First-principles data

Compound & Symmetry & Theory & Smallest first-neighbour distance of selenium [Å] & Distance from Se to its farthest first-shell neighbor [Å] \\
\hline
monoclinic AgSe₂O₅ & #15 & r2SCAN+D3(BJ) & 1.675 & 1.831 \\
monoclinic TeSe₃O₈ & #6 & r2SCAN+D3(BJ) & 1.629 & 1.821 \\